## tetragonal ordered W₀.₅Mo₀.₅Si (P4mm)
r²SCAN+SOC results
density of states within about 0.4 eV of the Fermi energy: 0.302 states/eV per atom

## monoclinic Cs₂SrPb₂Se₄ (C2/m), Csᵢ× center, vs. pure elements, 27 atoms/cell
r²SCAN+SOC results
remark: doubtful: it includes the strain energy of another functional's geometry
energy of formation: 0.45 eV

## cubic MgGa₅O₈ (F-43m)
SevenNet-0 (machine-learned potential) results
E_form: -1.92 eV atom⁻¹

## β-MoGe2 (I4/mmm), Sc substituting for Ge, 1 in 18
r²SCAN results
unit cell dimension a: 3.321 Å
c: 8.312 Å
average distance from the dopant site to its 10 nearest neighbors: 2.794 Å
lattice volume change on a per-atom basis: 1.566 %

## monoclinic Fe₂Co₂Ni₃Au₅ (Cm)
MACE-MPA-0 (machine-learned potential) results
volume: 14.2 A^3/atom

## rhombohedral Ca₄Pt₃Ag (R-3m), (10-10) slab, slab thickness = 5.7 Å
r²SCAN results
density of states within about 0.2 eV of the Fermi energy: 0.324 states/eV per atom

## orthorhombic FeNi₃B₂ (Fmm2)
PBEsol results
mean Ni–neighbor distance (15 nearest neighbors): 2.451 Å

## cubic ordered In₀.₈₇₅Al₀.₁₂₅ (Fm-3m), V_In× center (next to 12 In), Al-rich environment, 32 atoms per supercell
r²SCAN results
remark: doubtful
energy of formation: -0.12 eV

## orthorhombic YTiPd₆ (Pmm2)
MS-PBEl results
remark: doubtful: it includes the strain energy of another functional's geometry
E_form: -0.69 eV atom⁻¹

## Cu4Al3 (R3m), (11-20) surface, 5.4 Å film
HSE06 results
WF: 4.20 eV

## orthorhombic CdZn₂S₂Te (Imm2), Cu_Zn center, doped with 25% copper
LDA results
calculated HOMO-LUMO energy gap ΔEHL: 0.000 eV

## BaTeSe2 (C2/c)
HSE06 results
calculated min. direct gap: 1.118 eV
hole effective mass (harmonic mean over directions): 0.545 m0

## orthorhombic ordered FrBr₀.₈I₀.₂ (Immm), (100) slab, slab thickness = 10.5 Å
PET-MAD-S 1.6+D3(BJ) (machine-learned potential) results
surface formation energy: 0.20 J/m2

## monoclinic LaAlNb₂O₈ (P2)
r²SCAN results
remark: doubtful
hole effective mass (harmonic mean over directions): 1.328 m0

## Hf2PtGa2 (C2/m)
HISS+SOC results
calculated energy band gap: 0.00 eV

## tetragonal Cs₂AuBr₇ (I4/mmm), (100) slab, slab thickness = 11.9 Å
HSE06 results
calculated energy band gap: 2.08 eV